Calculated properties

| crystal | space group | case | functional | remark | result |
|---|---|---|---|---|---|
| YZrIr2Al | I-4m2 | +2.4% uniaxial strain along [001] | vdW-DF-cx | - | density of states within about 0.2 eV of the Fermi level 0.699 states/eV per atom; uniaxial stress, positive in tension 3.357 GPa |
| HgZn2S2Te | P3m1 | - | optB88-vdW | - | computed band gap 0.00 eV |
| BaCuSb | P-6m2 | - | DFT-PBEsol | without LO-TO splitting | top optical phonon 178 cm-1 |
| Sn2Pb3Si3 | Cmm2 | -1% biaxial strain in the (001) plane | PET-MAD-S 1.6 (machine-learned potential) | - | energy relative to the unstrained cell 1.248 meV/atom; mean in-plane stress, positive in tension -0.633 GPa |
| Ba3CaO4 | Cmmm | - | MACE-MPA-0 (machine-learned potential) | - | volume 19.9 Å³/atom |
| BaMgAsBr | P4/nmm | - | DFT-r2SCAN | - | lattice constant a 4.769 Å; lattice constant c 10.38 Å; density 4.452 g/cm³; mean distance to the nearest neighbour 2.965 Å; shortest distance from Br to its first shell of neighbours 3.190 Å; longest distance from Br to its first shell of neighbours 3.372 Å |
| TiCo2In | Fm-3m | - | r²SCAN+rVV10 | doubtful | density of states within about 0.2 eV of the Fermi level 0.467 states/eV per atom; mean Fermi velocity 3.620 10⁵ m/s; spin polarisation near the Fermi level 23.19 %; largest spin moment on one atom 0.980 μB |
| HfAuCu4 | F-43m | +2% biaxial strain in the (001) plane, other dimensions held | DFT-r2SCAN | - | lowest optical phonon at the zone centre (negative if imaginary) 87.84 cm⁻¹ |
| InGaF6 | R-3 | - | DFT-PBEsol | doubtful | thermal expansion coefficient along the c axis at 300 K -1.861 10⁻⁶/K |
| Ti2AlC | R3m | - | SCAN | - | energy of formation -0.80 eV/atom |
| Zn2Pb3S3Se2 | R-3m | - | DFT-r2SCAN | - | mean electron mass 0.21 m_e |
| Ta4V4Al3Sn | P2/m | - | DFT-PBEsol | - | bulk modulus 182 GPa |
| PbCl4 | I-42m | at 6 GPa | sX-LDA | - | computed smallest direct gap 2.014 eV |
| Bi2InTe2Se2Cl | Cm | - | DFT-HSE06 | - | computed band gap 0.99 eV |
| AgYAl4 | Immm | on the lattice of MgYAl4 | DFT-PBEsol | - | mean distance to the nearest neighbour 2.765 Å; mean distance from the Ag site to its 14 nearest neighbours 3.086 Å |
| AgSn | I4_1/amd | - | DFT-r2SCAN | - | density of states within about 0.2 eV of the Fermi level 0.335 states/eV per atom; mean Fermi velocity 10.58 10⁵ m/s; Drude plasma energy (mean over directions) 7.114 eV; Drude plasma energy (in the basal plane) 6.845 eV; Drude plasma energy (along c) 7.624 eV; resistivity times mean free path, ρλ (mean over directions) 11.10 10⁻¹⁶ Ω m² |
| Cu2InScSe3S | P1 | - | DFT-r2SCAN | - | lattice constant a 5.653 Å; lattice constant b 5.745 Å; lattice constant c 7.023 Å; density 4.916 g/cm³; mean distance to the nearest neighbour 2.389 Å |
| Nb4B2SnSb | P-6m2 | on the lattice of Nb4B2SnAs | DFT-PBEsol | - | density of states within about 0.2 eV of the Fermi level 0.302 states/eV per atom |
| LaAlSeS | Pm | -1.6% biaxial strain in the (001) plane | rSCAN | - | volume 23.4 Å³/atom |
| 4H-Cu | P6_3/mmc | - | MS-B86bl | - | density of states within about 0.2 eV of the Fermi level 0.310 states/eV per atom; energy relative to the fcc structure -0.41 meV/atom |
| YNiZnSi2 | I-4m2 | - | MACE-MPA-0 (machine-learned potential) | - | elastic constant C44 79.38 GPa; Poisson's ratio (Hill average) 0.251; longitudinal speed of sound in a polycrystal 6.126 km/s; transverse speed of sound in a polycrystal 3.534 km/s; elastic Debye temperature 463.1 K |
| ScLi2Sb | P4/mmm | on the lattice of ScAg2Sb | DFT-r2SCAN | - | resistivity times mean free path, ρλ (in the basal plane) 25.80 10⁻¹⁶ Ω m²; resistivity times mean free path, ρλ (along c) 55.60 10⁻¹⁶ Ω m² |
| Au2CuAl | Cmmm | - | DFT-r2SCAN | - | energy of formation -0.24 eV/atom |
| Hg3Sb2Br2 | P-1 | - | HSE06+D3(BJ) | doubtful: the gap is so narrow that the bands may be inverted | mean electron mass 0.12 m_e |